{"compound": "ZnO", "space_group": "P63mc, #186", "system": "wurtzite phase, sheared on the (0001) plane in the [1-100] direction under 4 GPa constant confining pressure, remaining stresses relaxed, stress and strain measured from the hydrostatically compressed state", "method": "r2SCAN meta-GGA", "d(Zn–O) of the most stretched bond at shear strain γ = 17.5% [angstrom]": 1.974, "d(Zn–O) of the most stretched bond at shear strain γ = 21% [angstrom]": 1.980, "d(Zn–O) of the most stretched bond at shear strain γ = 24.5% [angstrom]": 1.990, "d(Zn–O) of the most stretched bond at shear strain γ = 28% [angstrom]": 2.003, "d(Zn–O) of the most stretched bond at shear strain γ = 31.5% [angstrom]": 2.023, "d(Zn–O) of the most stretched bond at shear strain γ = 35% [angstrom]": 2.051}